DFT results

r2SCAN+rVV10 with HSE06 band edges run on Fm-3m NaCl(110) on P-43m Cu3NbS4(110), fit 2 finished: valence offset (film less substrate) = -2.58 eV, conduction offset (film less substrate) = 1.52 eV
r2SCAN+rVV10 run on P-62m TaN(10-10) on Fm-3m BaF2(111) finished: shortest distance across = 2.06 Å, interface dipole = 1.57 eV
r2SCAN+rVV10 run on Fm-3m Pt(100) on Pm-3m TlCl(100) finished: shortest distance across = 2.77 Å, interface dipole = 1.90 eV
PBEsol run on Ir3ZnGa2 (P4/mmm, tetragonal) finished: formation energy = -0.37 eV/atom
r2SCAN+rVV10 with HSE06 band edges run on Fm-3m Na2S(110) on Fm-3m KBr(110) finished: valence offset (film less substrate) = 1.61 eV, conduction offset (film less substrate) = -0.317 eV
r2SCAN run on Pa2HfSiN2 (I-4m2, tetragonal) finished: net magnetic moment = 0.00 μB/atom
r2SCAN+rVV10 run on Ir2P(100) (Fm-3m)/CaS(100) (Fm-3m) stack (remark: this method failed a lab check: work of separation) finished: work of separation = 1.95 J/m²
r2SCAN+rVV10 run on Nb(110) (Im-3m)/AlN(10-10) (P63mc) stack (remark: this method failed a lab check: work of separation) finished: work of separation = 2.74 J/m²